First-principles data

In3AlSi2S2 (C2) was studied in r²SCAN, where its CBM effective mass equals 0.12 m_e.
Co8Sn (I4/mmm) was studied in SOGGA, where its net magnetization equals 1.2 μB/atom.
Within LDA, RhAgS2 (R-3m) (remark: doubtful: it includes the strain energy of another functional's geometry) is found to have a ΔEf of -0.4 eV per atom.
Sn2LaBaGe2 (P-3m1) was studied in GGA-PBEsol, where its free-carrier plasma energy averaged over all directions equals 3.491 eV, its bare in-plane plasma frequency ωp,ab equals 4.038 eV, its Drude plasma frequency for light polarized along c equals 1.988 eV, its orientation-averaged ρλ product equals 24.19 10⁻¹⁶ Ω m², its product of resistivity and electron mean free path in the ab plane equals 18.85 10⁻¹⁶ Ω m² and its ρλ product along [001] equals 55.78 10⁻¹⁶ Ω m².
Within GGA-PBEsol, Sn3Si5GeC3 (Cm) is found to have a compression modulus of 102 GPa.
InY3N (Pm-3m) (+0.75% equibiaxial strain in (001)) was studied in GGA-PBEsol, where its volume per atom equals 22 Å^3/atom.
SrZnO2 (P3121) was studied in HISS, where its Debye temperature from elastic wave velocities equals 362.8 K.
SrCaNI (P-3m1) (-1.5% biaxial strain in the (0001) plane) was studied in MACE-MPA-0+D3(BJ) (machine-learned potential), where its volume per atom equals 24 Å^3/atom.
Within HSE, InAg5Sr (I-4m2) is found to have a N(E) within ~0.2 eV of EF of 0.291 states/eV per atom.
Au4ZrMg3 (Im-3m) (lattice parameters set to Mg3ZrIr4 values) was studied in HISS+SOC, where its N(E) within ~0.2 eV of EF equals 0.378 states/eV per atom.
Within GGA-PBEsol, VTiZr2N4 (I4/mmm) (lattice parameters set to Zr2TiNbN4 values) is found to have a N(E) within ~0.2 eV of EF of 0.574 states/eV per atom, a spin polarization ratio near the Fermi energy of 31.45 % and a largest atomic spin magnetic moment of 1.289 μB.
MgHfGeO5 (Cmc21) was studied in r²SCAN+D3(BJ)-ATM, where its orientationally averaged electronic relative permittivity εr,∞ equals 3.588 and its long-wavelength refractive index n∞ averaged over polarisation directions equals 1.894.
AgCaSeCl (R-3m) was studied in rVV10, where its CBM effective mass equals 0.30 m_e.
Within HSE, GaAgIrTi (F-43m) (lattice parameters set to TiIrCuGa values) is found to have a theoretical VBM–CBM gap of 0.0 eV.
BaAl2Si2 (P-3m1) was studied in PET-OMat-S (machine-learned potential), where its lowest zone-center optical phonon frequency (negative if imaginary) equals 79.46 cm⁻¹.
Sn2PdBa (R-3m) was studied in LDA, where its ΔEf equals -0.7 eV per atom.